When detachment of acac from BH in BHOC(CH$_{3}$)(CHC(CH$_{3}$)(O))* on Ru(10-15), with both fragments remaining adsorbed (acac: acetylacetonate) is calculated with harmonic transition-state theory on RPBE//rev-vdW-DF2, the base-10 logarithm of the forward reaction rate constant in s⁻¹ at 200 °C is 8.6, the base-10 logarithm of the forward reaction rate constant in s⁻¹ at 300 °C is 9.4, the base-10 logarithm of the forward reaction rate constant in s⁻¹ at 400 °C is 10.0 and the log10 k$_{b}$ (s⁻¹ per site, unit coverages) at 300 °C is 5.3.